Q: What does HSE06 give for the carbon-fluorine pair (C_O–F_i) in quartz (SiO2) (P3221) (charge 0, spin 1/2, about C1 symmetry, nucleus: O with 2 Si at 1.61 Å, 2.77 Å from the atom with the most spin)?
A: The ¹⁷O principal hyperfine coupling constant (smallest in magnitude) is -3.83 MHz, the intermediate-magnitude principal value of the ¹⁷O hyperfine tensor is -3.97 MHz, the oxygen-17 hyperfine interaction tensor eigenvalue farthest from zero is -12.1 MHz and the core contribution to the ¹⁷O Fermi contact term is 1.91 MHz.

Task: estimate the HSE06 result for the magnesium-vacancy pair (MgIn–VIn) in bixbyite In2O3 (Ia-3) (charge 0, spin 1, on the In site with 6 O at a mean 2.18 Å and the In site with 6 O at a mean 2.19 Å, about C1 symmetry, nucleus: O with 3 In at 2.07 to 2.15 Å, 2.82 Å from the atom with the most spin).
Answer: ¹⁷O principal hyperfine coupling constant (smallest in magnitude) -0.10 MHz, intermediate-magnitude principal value of the ¹⁷O hyperfine tensor -0.29 MHz, oxygen-17 hyperfine interaction tensor eigenvalue farthest from zero -8.24 MHz and core contribution to the ¹⁷O Fermi contact term 2.08 MHz

Task: estimate the HSE06 result for a vacancy of O next to a vacancy of O in monoclinic HfO2 (P21/c) (charge -1, spin 1/2, on the O site with 4 Hf at a mean 2.20 Å and the O site with 4 Hf at a mean 2.20 Å, about Ci symmetry, nucleus: O with 3 Hf at 2.03 to 2.11 Å, 3.6 Å from the atom with the most spin, mean of 2 alike).
Answer: ¹⁷O principal hyperfine coupling constant (smallest in magnitude) -3.38 MHz, intermediate-magnitude principal value of the ¹⁷O hyperfine tensor -3.51 MHz, oxygen-17 hyperfine interaction tensor eigenvalue farthest from zero -9.04 MHz and core contribution to the ¹⁷O Fermi contact term 1.25 MHz

Task: estimate the HSE06 result for the aluminum-vacancy pair (AlGa–VGa) in InGaZnO4 (P2/m) (Ga and Zn ordered in rows, charge -2, spin 1/2, about Cs symmetry, nucleus: O with 1 Al at 1.83 Å and 2 Zn at 2.08 Å, with the most spin).
Answer: ¹⁷O principal hyperfine coupling constant (smallest in magnitude) 60.6 MHz, intermediate-magnitude principal value of the ¹⁷O hyperfine tensor 62.1 MHz, oxygen-17 hyperfine interaction tensor eigenvalue farthest from zero -297 MHz and core contribution to the ¹⁷O Fermi contact term 102 MHz

Q: What does HSE06 give for Cu on Ti's site in rutile TiO2 (P42/mnm) (charge -2, spin 1/2, about C2h symmetry, nucleus: O with 2 Ti at 1.85 to 1.94 Å and 1 Cu at 1.97 Å, 1.97 Å from the atom with the most spin, mean of 2 alike)?
A: The ¹⁷O principal hyperfine coupling constant (smallest in magnitude) is -30.1 MHz, the intermediate-magnitude principal value of the ¹⁷O hyperfine tensor is -30.7 MHz, the oxygen-17 hyperfine interaction tensor eigenvalue farthest from zero is -63.0 MHz and the core contribution to the ¹⁷O Fermi contact term is 8.50 MHz.

Q: What does HSE06 give for N on O's site next to a vacancy of O in rutile GeO2 (P42/mnm) (charge +2, spin 1/2, about C2v symmetry, nucleus: O with 3 Ge at 1.87 to 1.90 Å, 5.15 Å from the atom with the most spin, mean of 4 alike)?
A: The ¹⁷O principal hyperfine coupling constant (smallest in magnitude) is -0.14 MHz, the intermediate-magnitude principal value of the ¹⁷O hyperfine tensor is -0.18 MHz, the oxygen-17 hyperfine interaction tensor eigenvalue farthest from zero is -1.30 MHz and the core contribution to the ¹⁷O Fermi contact term is 0.24 MHz.

Q: What does HSE06 give for gallium replacing tin (GaSn) in rutile SnO2 (P42/mnm) (charge +1, spin 1, about C2v symmetry, nucleus: O with 1 Ga at 1.98 Å and 2 Sn at 2.09 Å, 2.8 Å from the atom with the most spin, mean of 2 alike)?
A: The ¹⁷O principal hyperfine coupling constant (smallest in magnitude) is 1.35 MHz, the intermediate-magnitude principal value of the ¹⁷O hyperfine tensor is -2.14 MHz, the oxygen-17 hyperfine interaction tensor eigenvalue farthest from zero is -9.11 MHz and the core contribution to the ¹⁷O Fermi contact term is 3.58 MHz.

Task: estimate the HSE06 result for an oxygen vacancy (VO) in hexagonal La2O3 (P-3m1) (charge -2, spin 1, on the O site with 4 La at a mean 2.39 Å, about C3v symmetry, nucleus: O with 6 La at 2.64 to 2.84 Å, 5.19 Å from the atom with the most spin, mean of 3 alike).
Answer: ¹⁷O principal hyperfine coupling constant (smallest in magnitude) 1.71 MHz, intermediate-magnitude principal value of the ¹⁷O hyperfine tensor 2.22 MHz, oxygen-17 hyperfine interaction tensor eigenvalue farthest from zero 2.89 MHz and core contribution to the ¹⁷O Fermi contact term -0.44 MHz